Simulation summary

1. BaPd$_2$P$_2$ [I4/mmm, No. 139]: MS1 average DOS within approximately ±0.2 eV of the Fermi level 0.629 states/eV per atom
2. GeTe2 [P-3m1]: r²SCAN+rVV10 average DOS within approximately ±0.2 eV of the Fermi level 0.532 states/eV per atom
3. Rh$_3$AgGa$_2$ [P2/m, No. 10]: optB88-vdW average DOS within approximately ±0.2 eV of the Fermi level 0.579 states/eV per atom
4. ZnCu$_2$ [Fd-3m, No. 227]: LDA+SOC average DOS within approximately ±0.2 eV of the Fermi level 0.364 states/eV per atom
5. Nb$_4$ZnAlN$_2$ [P-6m2, No. 187]: PBEsol average DOS within approximately ±0.2 eV of the Fermi level 0.444 states/eV per atom, G$_{VRH}$ 98.22 GPa, modulus of elasticity (Hill average) 249.1 GPa, C11 289.6 GPa, C12 72.62 GPa, C13 154.9 GPa
6. cubic Laves phase TiCo$_2$, strained +1.8% in shear between [001] and [110]: HSE06 average DOS within approximately ±0.2 eV of the Fermi level 0.956 states/eV per atom, total energy per atom referenced to zero strain -0.273 meV atom⁻¹, stress in shear 1.151 GPa
7. HfNi5 [Cmmm], +3% biaxial strain in the (100) plane: r²SCAN+SOC (remark: doubtful: the average over energy may be far from the value at the Fermi level itself, and can even change the other way) average DOS within approximately ±0.2 eV of the Fermi level 1.010 states/eV per atom
8. CdRh$_2$Al [Fm-3m, No. 225], in the CdRh$_2$In lattice: mBEEF average DOS within approximately ±0.2 eV of the Fermi level 0.351 states/eV per atom, average v$_F$ 6.618 10⁵ m/s
9. ZrNb3C2P2 [P3m1], on the lattice of TiNb3C2P2: PBEsol average DOS within approximately ±0.2 eV of the Fermi level 0.233 states/eV per atom
10. AlZr [P-3m1, No. 164]: PBEsol average DOS within approximately ±0.2 eV of the Fermi level 0.763 states/eV per atom, average v$_F$ 4.060 10⁵ m/s, orientationally averaged unscreened plasma frequency 4.549 eV, ab-plane unscreened plasma frequency 5.212 eV, c-axis Drude plasma frequency 2.784 eV, orientation-averaged ρλ product 12.24 10⁻¹⁶ Ω m²
11. MgRuGa [Pmmm, No. 47], (100) in-plane biaxial strain of +2.4%: HISS average DOS within approximately ±0.2 eV of the Fermi level 0.342 states/eV per atom, average v$_F$ 7.116 10⁵ m/s, total energy per atom referenced to zero strain 11.85 meV atom⁻¹, average in-plane normal stress (+ tensile, − compressive) 4.198 GPa
12. Mo$_2$VSi$_3$ [Amm2, No. 38]: PBEsol average DOS within approximately ±0.2 eV of the Fermi level 0.624 states/eV per atom